DFT results

Compound	Space group	System	Theory	Result	experimental value
GeSb2SeTe3	-	neutral Ge_Se defect in a sheet, 28-atom cell	PBE	calculated occupied-unoccupied gap 0.000 eV; calculated max. energy gap near EF 0.202 eV	-
TiHfCN	R3m, #160	neutral V_Ti defect, 28-atom cell	rev-vdW-DF2	electronic DOS in a window of about ±0.4 eV centered on the Fermi energy 0.205 states/eV per atom	-
ordered W0.25Mo0.75S1.5Se0.5	Pmm2, #25	neutral S_Mo defect (next to 2 S and 4 Se), 24-atom cell	r2SCAN+D3(BJ)	average outward breathing displacement of the defect's nearest neighbours 0.036 Å; greatest distance moved by any host atom 0.121 Å	-
C15 ZrMo2	Fd-3m	-	PBE	length of lattice vector a 7.607 Å	a = 7.588 Å (C15)